First-principles data

At the r²SCAN+rVV10 level, CaSb (space group P-62m) shows an energy of formation of -1.09 eV/atom.

At the r2SCAN meta-GGA level, RuCuAl (space group Cmmm) shows an energy of formation of -0.39 eV/atom.

According to r²SCAN+U, MgMn2F6 (space group R-3) has an energy of formation of -3.15 eV/atom.

At the r2SCAN meta-GGA level, Ba3Pt2In3 (space group Cmcm) shows an energy of formation of -0.74 eV/atom.

According to r2SCAN meta-GGA, Ti5FeCo6 (space group Immm) has an energy of formation of -0.36 eV/atom.

According to r2SCAN meta-GGA, Fe2RhPt2 (space group C2/m) has an energy of formation of -0.25 eV/atom.

At the r²SCAN+rVV10 level, Rb3NdTb2Se6 (space group C2/m) shows an energy of formation of -2.04 eV/atom.

According to r2SCAN meta-GGA, Li5Hg4Pb (space group P4/mmm) has an energy of formation of -0.36 eV/atom.

According to r²SCAN+rVV10, PbUTe2O8 (space group P21/c) has an energy of formation of -1.94 eV/atom.

According to r2SCAN meta-GGA, CaHgSiO4·H2O (space group Cc) has an energy of formation of -2.00 eV/atom.

At the r²SCAN+rVV10 level, silver iodate (AgIO3) (space group Pbca) shows an energy of formation of -0.37 eV/atom. Measurements on AgIO3 (Pca21) find a formation enthalpy of -171.21 kJ/mol.

According to r²SCAN+rVV10, Fr2AcAgCl6 (space group Fm-3m) has an energy of formation of -2.20 eV/atom.

According to r2SCAN meta-GGA, CoCuAs (space group P4/nmm) has an energy of formation of -0.04 eV/atom.

According to r²SCAN+rVV10, hydronium nitrate ((H3O)NO3) (space group Pna21) has an energy of formation of -0.74 eV/atom.

According to r2SCAN meta-GGA, Pd12SnBi3 (space group P4/mmm) has an energy of formation of -0.28 eV/atom.

According to r²SCAN+rVV10, C18H10Cl2N2O (space group P-1) has an energy of formation of 0.04 eV/atom.

At the r2SCAN meta-GGA level, Gd2Y3S6 (space group C2/m) shows an energy of formation of -2.35 eV/atom.

At the r²SCAN+U level, Co2Ti3Sb(PO4)6 (space group P1) shows an energy of formation of -2.49 eV/atom.

According to r2SCAN meta-GGA, Rh3PdGa2 (space group Pmc21) has an energy of formation of -0.52 eV/atom.

At the r²SCAN+U level, nickel cobaltite (NiCo2O4) (space group Imma) shows an energy of formation of -1.21 eV/atom.

At the r2SCAN meta-GGA level, La4ZnGaO (space group Cmcm) shows an energy of formation of -1.12 eV/atom.

According to r²SCAN+U, Mn6O7F5 (space group C2) has an energy of formation of -2.26 eV/atom.

At the r2SCAN meta-GGA level, PdCu2 (space group C2/m) shows an energy of formation of -0.10 eV/atom.

According to r2SCAN meta-GGA, Pb2(C2O4)Cl2 (space group C2/m) has an energy of formation of -1.33 eV/atom.

According to r²SCAN+rVV10, K2LaPuSe4 (space group P2/m) has an energy of formation of -1.97 eV/atom.

At the r2SCAN meta-GGA level, NbCo4Ni (space group F-43m) shows an energy of formation of -0.01 eV/atom.

At the r2SCAN meta-GGA level, SrSO4 (space group P21/c) shows an energy of formation of -2.42 eV/atom. In the lab, SrSO4 (Pnma) shows a formation enthalpy of -1449.8 kJ/mol (298 K, precipitated).

At the r2SCAN meta-GGA level, Ba4PtCu3 (space group Pmm2) shows an energy of formation of -0.22 eV/atom.

At the r²SCAN+rVV10 level, GdHI (space group R-3m) shows an energy of formation of -1.17 eV/atom.

At the r2SCAN meta-GGA level, ZrTiCo2 (space group Cmcm) shows an energy of formation of -0.33 eV/atom.

According to r2SCAN meta-GGA, hafnium (Hf) (space group Fmm2) has an energy of formation of 0.09 eV/atom.

According to r2SCAN meta-GGA, Y3Ni2Ag (space group P4/mmm) has an energy of formation of -0.31 eV/atom.